Computed values

r2SCAN+rVV10//rev-vdW-DF2 run on reaction cyclo[C(CH3)CH2CH2CHCH]* → MeCpH* + H* on Ir(111), MeCpH: 1-methylcyclopentadiene (remark: not checked against measurements) finished: reaction energy (each species adsorbed separately) = -0.63 eV
r2SCAN+rVV10 run on a shorted capacitor of tetragonal (P4mm) PbTiO3 (001) between RuO2-ended SrRuO3(001) electrodes, 9 cation planes thick, ending in PbO, cubic perovskite SrRuO3 strained to fit the film, abrupt single-domain model (remark: the same calculation in HSE06 missed its lab check; the film is so thin that its interfaces distort its middle) finished: electron barrier (interface that the polarization points away from) = 0.95 eV, electron barrier (interface that the polarization points toward) = 0.35 eV, hole barrier (interface that the polarization points away from) = 0.93 eV, hole barrier (interface that the polarization points toward) = 1.53 eV
RPBE//rev-vdW-DF2 run on reaction Ni(Me-amd)2* → Ni(Me-amd)* + Me-amd* on Al/Ni-terminated NiAl(110) precovered with 4.9 CN per nm², 1.64 nm² cell, Me-amd: N,N'-dimethylacetamidinate (remark: the saddle has no imaginary mode on a rigid slab; the barrier may be too low, as DFT didn't follow the whole path) finished: reverse activation barrier from the separately adsorbed products = 1.58 eV, energy of the transition state relative to the gas-phase reactant = -0.13 eV
LAK on r2SCAN geometries run on amorphous In-Ga-Zn oxide (In:Ga:Zn = 1:2:1), Ga atom (neighbours O at 1.82, 1.89, 1.90 and 1.92 Å; nearest metal Zn at 3.03 Å; 4.65 Å from the defect) at an O vacancy (charge +1; the missing O was bonded to 2 Ga and 1 Zn; nearest metals Ga at 1.6 Å, Zn at 2.6 Å, Ga at 2.7 Å, Ga at 2.9 Å and Ga at 3.1 Å) (remark: not checked against measurements; a learned potential made the glass; the isotropic part lacks core polarization; this form is never the stable one in HSE06) finished: isotropic ⁶⁹Ga hyperfine coupling = 94.0 MHz, principal ⁶⁹Ga hyperfine value (smallest in size) = 90.0 MHz, principal ⁶⁹Ga hyperfine value (middle in size) = 90.0 MHz, principal ⁶⁹Ga hyperfine value (largest in size) = 101 MHz
harmonic transition-state theory on optB88-vdW//rev-vdW-DF2 run on the reaction cyclo[CH(SiCl3)CHCHCHCH]* → (Cp)* + SiCl3* on Si-terminated C54-TiSi2(111) (remark: the same calculation in rev-vdW-DF2 missed its lab check on barriers; the surface itself rearranges; a lower path, on which other bonds change too, may exist) finished: log10 of the backward rate constant in s⁻¹ (300 °C, per site at unit coverages) = -4.1
DFT (r2SCAN) run on amorphous multicomponent oxide with In, Ga and Zn cations in a mole ratio of 2:1:1, O atom (bonded to 3 In; 3.83 Å from the defect) at interstitial H (charge -1; as H on metal; nearest metals In at 1.9 Å, In at 2.0 Å, Ga at 3.2 Å, Ga at 3.3 Å and In at 3.3 Å) (remark: such values missed their lab check; a learned potential made the glass; usually not the lowest form at this charge) finished: quadrupole coupling C_Q of ¹⁷O = 3.30 MHz, field-gradient asymmetry η = 0.33
ωB97M-V/SMD//B3LYP-D4 run on hydrolytic Si–N scission mediated by aqueous HF in a Si(NH2)3-N(SiH3)2 cluster representing silicon nitride, 3 additional explicit water molecules, 1 M etchant, associative mechanism (remark: this method missed its lab check; probably overstates the barrier, as another protonated group would leave first; ωB97M-V's Si-N barriers are far below those from measured etch rates) finished: gas-phase electronic part of the Gibbs energy barrier at 25 °C = 82.8 kJ/mol, continuum solvation part of the Gibbs energy barrier at 25 °C = 4.6 kJ/mol, zero-point part of the Gibbs energy barrier at 25 °C = -6.9 kJ/mol, thermal enthalpy part of the Gibbs energy barrier at 25 °C = -6.6 kJ/mol, entropic (-TΔS) part of the Gibbs energy barrier at 25 °C = 17.9 kJ/mol
DFT (r2SCAN) run on amorphous multicomponent oxide with In, Ga and Zn cations in a mole ratio of 5:1:3, In atom (bonded to 7 O; to 6 O without the defect; 3.54 Å from the defect) at an O vacancy (charge +2; the missing O was bonded to 2 In and 1 Zn; nearest metals Zn at 2.0 Å, In at 2.4 Å, In at 2.5 Å, In at 3.4 Å and In at 3.5 Å) (remark: not checked against measurements; a learned potential made the glass; without the cell's charged background, about 0.2 eV higher per unit of positive charge; with the core hole its sign may differ) finished: initial-state In 1s binding-energy shift (relative to its element's mean in the defect-free film) = 0.17 eV, initial-state In 1s binding-energy shift (relative to the same atom without the defect) = 0.20 eV
LAK on r2SCAN geometries run on amorphous In-Ga-Zn oxide (In:Ga:Zn = 10:1:1), In atom (bonded to 5 O; 3.55 Å from the defect) at interstitial H (charge -1; as a hydroxyl; nearest metals Zn at 2.5 Å, In at 2.6 Å, In at 2.7 Å, In at 3.4 Å and In at 3.6 Å) (remark: such values missed their lab check, which had only other elements; a learned potential made the glass; it may ionize in a larger cell; metals trap two of the electrons, and in HSE06 such forms are almost never as stable as charge +1; includes a lasting rearrangement of the glass) finished: quadrupole coupling C_Q of ¹¹⁵In = -141 MHz
transition-state theory on ωB97M(2)//PBE0-D3(BJ) run on gas-phase reaction AlH3(NMe3) + HF → AlH2F(NMe3) + H2 (remark: not checked against measurements; the reactants first form a complex; the barrier from the reactants' complex may be much higher) finished: log10 of the rate per molecule in s⁻¹ under 100 Pa of the co-reactant (200 °C) = 2.8, log10 of the rate per molecule in s⁻¹ under 100 Pa of the co-reactant (300 °C) = 2.8, log10 of the rate per molecule in s⁻¹ under 100 Pa of the co-reactant (400 °C) = 2.9
PBEsol + Boltzmann transport with a constant mean free path run on Mg3Pt2Al (Fd-3m, no. 227), relaxed using the r2SCAN functional (remark: the same calculation in r2SCAN missed its lab check) finished: apparent carrier density from the size of the mean Hall coefficient at 295 K = 8.23 ×10²² cm⁻³, Hall mobility at 295 K per nm of mean free path = 0.421 cm²/(V s)
scalar-relativistic ωB97M-V run on single gas-phase pair of neutral O and Pb atoms, zero of energy at infinitely separated atoms, lowest electronic state obtained (remark: not checked against measurements) finished: interaction energy (0.5 Å apart) = 1042.1 eV, interaction energy (0.6 Å apart) = 582.4 eV, interaction energy (0.7 Å apart) = 339.5 eV, interaction energy (0.8 Å apart) = 205.0 eV